Computed values

compound; symmetry; system; method; energy difference ΔE with respect to the Cm arrangement having 46% dissimilar-atom pairs [meV/atom]
Hg4S2SeTe; P1; P1 order with 50% unlike pairs; PET-OMat-S (machine-learned potential); -4.352
InGaAl2Sb4; P1; P1 order with 58% unlike pairs; DFT (PBE); -0.931